Calculated properties

ScZn2Ge2 in #164, (0001)-oriented surface, slab: large by RPBE -> adsorption energy of H by RPBE -0.18 eV, adsorption energy of Cl by RPBE -0.60 eV, adsorption energy of H less that of Cl by RPBE 0.42 eV
CuGeAs2 in I-42d by r2SCAN, harmonic -> lowest optical phonon at Γ (negative if imaginary) by r2SCAN 77 cm⁻¹, highest phonon at Γ without the LO shift by r2SCAN 256 cm⁻¹, lowest phonon among the waves that double the cell (negative if imaginary) by r2SCAN 39 cm⁻¹, top of the phonon spectrum by r2SCAN 256 cm⁻¹, mean phonon frequency by r2SCAN 166 cm⁻¹, ratio of the lowest phonon gap's upper edge to its lower (1 if there is no gap) by r2SCAN 1
HfMoSi in Pnma, (112) surface by r2SCAN -> work function 4.26 eV
Cr5Ga in #65, (010)-oriented surface by RPBE -> adsorption energy of H by RPBE -0.26 eV, adsorption energy of CH3 by RPBE 0.10 eV, adsorption energy of H less that of CH3 by RPBE -0.36 eV
ScNi6Ge4 in #187, (20-21)-oriented surface, no spin by r2SCAN -> surface energy 1.47 J/m²
CdBeSe2 in I-42d by r2SCAN+rVV10 -> shear modulus 29 GPa, Young's modulus 77 GPa
rhombohedral BiFeO3 in R3c by r2SCAN with spin-orbit coupling -> weak moment per magnetic atom 0.041 μB, canting angle 0.50 °
GdGaGe in #156 by r2SCAN -> density 7.74 g/cm³, energy above competing phases -9 meV/atom, cohesive energy 4.31 eV/atom, states at Fermi level 0.17 per eV per atom